Computed values

InBNAs (P3m1), keeping the InBNP lattice / revTPSS / calculated E_gap 0.0 eV